1. ordered PtSe1.2Te0.8 in P-3m1, no. 164, Nb-on-Pt substitution (Nb_Pt) (next to 3 Se and 3 Te), 1-in-20 replacement: TM (remark: doubtful: it includes the strain energy of another functional's geometry) substitution energy 0.11 eV
2. Cd7HgS6Te2 in P3m1, neutral Cd interstitial, 48-atom cell: r2SCAN maximum host-atom displacement Δr_max 0.206 Å
3. GaHfSc2(110) slab in P4/mmm, no. 123, 4.5 Å thick film: r2SCAN surface energy 1.31 J/m²
4. SnZrS3Se in Cm, no. 8, neutral Se-on-S antisite (Se_S) (site 1 of 3), pure-element reservoirs, 36-atom supercell: rVV10 energy of formation 0.37 eV
5. Cu4Pt3 in R3, no. 146, Co-on-Cu substitution (Co_Cu) (site 1 of 2), 1-in-16 replacement: r2SCAN lattice parameter a 7.018 Å, c lattice constant 6.567 Å, avg. dopant–NN distance (12 neighbors) 2.654 Å, volume change per atom 0.075 %
6. MnAu2Zn in Fm-3m: LDA density of electronic states g(E) within roughly 0.4 eV on either side of the Fermi level 0.459 states/eV per atom, degree of spin polarisation around E_F -33.45 %, maximum spin magnetic moment on a single atom 3.568 μB, magnetocrystalline anisotropy energy (MAE, easy axis positive) 0.000 meV atom⁻¹, magneto-crystalline anisotropy energy (MAE) per volume (positive values favour an easy axis) 0.000 MJ/m³, m_L (most magnetic element) -0.025 μB
7. NiBaGe in Pnma, no. 62, Si-on-Ge substitution (Si_Ge), 1-in-8 replacement: r2SCAN substitution energy 0.07 eV
8. RhMo4V5(110) slab in P4/mmm, no. 123, 4.3 Å thick film: HSE06 workfunction 4.59 eV
9. CaIrSn3 in I4mm, (100) surface, 4.7 Å film: HSE06 (remark: doubtful: it includes the strain energy of another functional's geometry) surface energy 0.69 J/m²
10. GaIn2N3(10-10) slab in P-3m1, no. 164, 8.3 Å thick film: PET-OMAD-S (machine-learned potential) surface energy 1.94 J/m²
11. Al2BP2As in I-4m2: PBEsol hole effective mass (harmonic mean over directions) 0.289 m_e, arithmetic mean of the Voigt and Reuss shear moduli 53.43 GPa, polycrystalline Young's modulus (Hill) 135.5 GPa, elastic constant C11 176.1 GPa, elastic constant C12 36.11 GPa
12. magnesium pyrosulfate (MgS2O7) in P-1, no. 2, vanadium-on-S substitution (4-fold site), 1-in-8 replacement: HSE06 theoretical width of the largest electronic gap close to E_F 2.854 eV, theoretical gap between the highest occupied and lowest unoccupied levels 2.358 eV, total spin magnetic moment of the cell 1 μB, maximum spin magnetic moment on a single atom 0.756 μB
13. ScLiSi2O6 in C2/c, no. 15: PBEsol theoretical minimum direct energy gap 5.212 eV
14. FeBaP in P4/nmm, no. 129: PBEsol ΔH_f -0.85 eV per atom
15. NbRu2Cu in P4/mmm, neutral Ru vacancy, 32-atom cell: PBEsol density of electronic states g(E) within roughly 0.4 eV on either side of the Fermi level 0.865 states/eV per atom
16. GeSi15 in R3, Sb substituting for Si (site 5 of 7), 1 in 30: r2SCAN lattice parameter a 9.493 Å, c lattice constant 11.57 Å, avg. dopant–NN distance (4 neighbors) 2.604 Å, volume change per atom 1.617 %
17. BiSr4Te2Br in I4/mmm, no. 139: r2SCAN lattice parameter a 6.671 Å, c lattice constant 13.49 Å
18. PdBaSi3(100) slab in I4mm, no. 107, 4.4 Å thick film: HISS (remark: doubtful: it includes the strain energy of another functional's geometry) surface energy 0.84 J/m²
19. Y6GaSn2 in P-62m, (10-10) surface, 14.2 Å film: r2SCAN+SOC density of electronic states g(E) within roughly 0.2 eV on either side of the Fermi level 1.266 states/eV per atom
20. La6NSe3S2 in C2/m, no. 12: PBEsol density of electronic states g(E) within roughly 0.4 eV on either side of the Fermi level 0.444 states/eV per atom
21. NiIr(10-10) slab in R-3m, no. 166, 5.3 Å thick film: vdW-DF magnetic moment 0.23 μB per atom
22. Ga5Zn2Ag4 in C2/m, no. 12: r2SCAN+SOC theoretical band-gap energy 0.00 eV
23. HgCaSrP2(100) slab in Cmc21, no. 36, 8.5 Å thick film: sX-LDA conduction band minimum below the vacuum level 3.31 eV
24. ScBiO3 in P21/c, (001) surface, 11.3 Å film: r2SCAN conduction band minimum below the vacuum level 2.29 eV